| crystal | case | functional | remark | result |
|---|---|---|---|---|
| amorphous Al2O3 with 7.2×10¹⁴ OH/cm² | reaction SiMe3Cl → SiC3H9* + Cl* (SiMe3Cl = chlorotrimethylsilane), 1.11 nm² supercell | r2SCAN+rVV10 | one patch of a glass that a learned potential made; the slab has a lower form | length of the Si-O bond created by the reaction, measured in the product 1.71 Å |
| amorphous SiO2 with 4.1×10¹⁴ OH/cm² | reaction O-H* + SiH3(NiPr2) → O-SiH2(NiPr2)* + H2 (SiH3(NiPr2) = (diisopropylamino)silane), 1.45 nm² supercell | r2SCAN+rVV10 | one patch of a glass that a learned potential made; the slab has a lower form | length of the Si-O bond created by the reaction, measured in the product 1.68 Å |
| amorphous HfO2 with 6.7 OH per nm² | reaction O-H* + Si(nPr)(OMe)3 → O-Si(nPr)(OMe)2* + MeOH (Si(nPr)(OMe)3 = trimethoxy(propyl)silane), 1.19 nm² cell | r2SCAN+rVV10 | one patch of a glass that a learned potential made; other bonds change too | length of the Si-O bond created by the reaction, measured in the product 1.61 Å |
| wurtzite-phase ZnO(0001) hydroxylated to a coverage of 5.6 bridge-bonded OH per nm² | reaction O-H* + SiMe3(NMe2) → O-SiMe3* + HNMe2 (SiMe3(NMe2) = (dimethylamino)trimethylsilane), 1.08 nm² supercell | r2SCAN+rVV10 | the polar slab has an unscreened field | length of the Si-O bond created by the reaction, measured in the product 1.61 Å |
| Si(100)-(2×1) slab fully H-capped at the dimers, one H per dimer atom | etch step (*O)(*Si)(*SiH)SiH + H2O2(g) → (*O)(*Si)SiH(OH) + *SiH(OH) (H2O2 breaking the Si-Si dimer bond; O inserted in one of its back bonds), 1.18 nm² surface cell | r2SCAN+rVV10 | - | length of the new Si-O bond in the product (shorter of two) 1.62 Å; length of the new Si-O bond in the product (longer of two) 1.67 Å |
| hydroxylated hexagonal La2O3(0001) at a coverage of 10.0 OH per nm² | reaction O-H* + SiMe3(NMe2) → O-SiMe3* + HNMe2 (first ligand exchange), 1.20 nm² surface cell | r2SCAN+rVV10 | - | Si-O internuclear distance across the new bond in the optimized product structure 1.62 Å |
| bare Cu2O(111) surface | reaction SiMe3(NMe2) → SiMe3* + NMe2* (dissociative adsorption), 1.24 nm² surface cell | r2SCAN+rVV10 | the reference surface relaxed to a lower form | Si-O internuclear distance across the new bond in the optimized product structure 1.71 Å; N-Cu internuclear distance across the new bond in the optimized product structure 1.82 Å |
| hydroxylated monoclinic ZrO2(-111), with 2.3 terminal OH, 2.3 bridging OH and 2.3 H2O per nm² | reaction O-H* + SiMe3(NMe2) → O-SiMe3* + HNMe2 (first ligand exchange), 1.33 nm² supercell | r2SCAN+rVV10 | - | post-reaction bond distance R(Si-O) of the newly formed bond 1.68 Å |
| GaN(0001), with OH on three in four of the top Ga atoms and H2O on the rest | reaction O-H* + SiMe3(NMe2) → O-SiMe3* + HNMe2 (first ligand exchange), 1.05 nm² surface cell | r2SCAN+rVV10 | the polar slab has an unscreened field | Si-O internuclear distance across the new bond in the optimized product structure 1.64 Å |
| amorphous TiO2 with 4.1×10¹⁴ OH/cm² | reaction Si(nPr)(OMe)3 → Si(nPr)(OMe)2* + OMe* (Si(nPr)(OMe)3 = trimethoxy(propyl)silane), 1.46 nm² supercell | r2SCAN+rVV10 | one patch of a glass that a learned potential made | length of the Si-O bond created by the reaction, measured in the product 1.67 Å; length of the O-Ti bond created by the reaction, measured in the product 1.79 Å |
| a-InGaZnO4 surface, OH coverage 6.9 nm⁻² | reaction O-SiH3* + H2O → O-SiH2(OH)* + H2 (co-reactant's ligand exchange; following O-H* + SiH3(NiPr2) → O-SiH3* + HNiPr2; the grafted Si is bonded to one O of the surface), 1.16 nm² surface cell | r2SCAN+rVV10 | one patch of a glass that a learned potential made | Si-O internuclear distance across the new bond in the optimized product structure 1.63 Å; H-O internuclear distance across the new bond in the optimized product structure 0.96 Å |
| Si0.5Ge0.5(100)-(2×1), with one H on each dimer atom | etch step (*Si)2Si(OH)2 + H2O(g) → (*Si)Si(OH)3 + *SiH (H2O breaking the Si-Si back bond; once the site has reacted with 1 H2O), at the Si that starts bonded to O at 1.64, O at 1.65, Si at 2.36 and Si at 2.36 Å, whose 2.36 Å bond breaks, 1.22 nm² cell | r2SCAN+rVV10 | one random arrangement of the alloy | Si–O distance of the newly created bond at the product geometry 1.64 Å; Si–H distance of the newly created bond at the product geometry 1.49 Å |
| OH/NH-covered β-Si3N4(0001), with 6.0 OH nm⁻² and 6.0 NH nm⁻² | reaction O-H* + SiMe3(NMe2) → O-SiMe3* + HNMe2 (SiMe3(NMe2) = (dimethylamino)trimethylsilane), 1.50 nm² supercell | r2SCAN+rVV10 | the slab has a lower form | length of the Si-O bond created by the reaction, measured in the product 1.67 Å |
| w-CoO(0001) with a bridging OH density of 5.7 × 10¹⁴ cm⁻² (Co native oxide model) | reaction O-H* + SiMe3(NMe2) → O-SiMe3* + HNMe2 (SiMe3(NMe2) = (dimethylamino)trimethylsilane), 1.40 nm² supercell | r2SCAN+rVV10 | - | length of the Si-O bond created by the reaction, measured in the product 1.65 Å |